{"compound": "Pt4Al", "space_group": "P4/m", "method": "GGA-PBEsol", "bulk elastic modulus [GPa]": 261}
{"compound": "KPtGa6", "space_group": "P4/mmm", "method": "r²SCAN", "formation energy from the elements [eV/atom]": -0.4}
{"compound": "LaTa3W2MoS12", "space_group": "P21/m", "system": "(010) surface", "method": "HSE06, as a correction to r2SCAN+rVV10", "ionisation energy (IE) of the most stable crystal face calculated with HSE06 [eV]": 3.06, "electron affinity (EA) from the HSE06 hybrid functional [eV]": 1.72}
{"compound": "In4Se3S3", "space_group": "I41md", "method": "r²SCAN", "bulk elastic modulus [GPa]": 50}
{"compound": "CsAg2I3", "space_group": "P-4m2", "method": "HSE", "calculated electronic band gap [eV]": 3.1}
{"compound": "Ni4Ga3Te", "space_group": "R3m", "method": "r²SCAN", "mean atomic volume [Å³ per atom]": 14}
{"compound": "Ti4Ir2C3", "space_group": "P-3m1", "method": "r²SCAN", "mass density [g/cm^3]": 9.56, "E_compound − E_competing phases [meV/atom]": 155, "cohesive energy [eV/atom]": 6.99, "total density of states (TDOS) at E_F [per eV per atom]": 0.29}
{"compound": "Ta2Co2GeSi(1 1 0) slab", "space_group": "I-42d", "system": "no spin", "method": "r²SCAN", "surface energy per unit area [J/m^2]": 2.9}
{"compound": "Sc5Ni3", "space_group": "Pnma", "method": "r²SCAN", "formation energy from the elements [eV/atom]": -0.3}
{"compound": "Li3Tl3Cu2In2S10", "space_group": "C2", "method": "r²SCAN", "mass density [g/cm^3]": 4.79, "E_compound − E_competing phases [meV/atom]": 9, "cohesive energy [eV/atom]": 3.37}
{"compound": "CsMgSb", "space_group": "P4/nmm", "method": "r2SCAN+rVV10", "formation energy from the elements [eV/atom]": -0.8}
{"compound": "CuZnSi3N5", "space_group": "P21", "method": "r²SCAN", "shear modulus μ [GPa]": 124, "Young's modulus [GPa]": 312}
{"compound": "Ni2RhCu", "space_group": "P4/mmm", "method": "r²SCAN", "formation energy from the elements [eV/atom]": 0.0}
{"compound": "BaPd2Sn(0 1 1) slab", "space_group": "Pnma", "method": "r²SCAN", "WF [eV]": 1.9}
{"compound": "Ti2ZnN", "space_group": "Cmcm", "method": "r²SCAN", "formation energy from the elements [eV/atom]": -1.2}
{"compound": "MgMo6Se8", "space_group": "P-1", "system": "neutral missing Se atom (VSe)", "method": "r²SCAN", "ΔM_tot per vacancy [μB]": 0.00}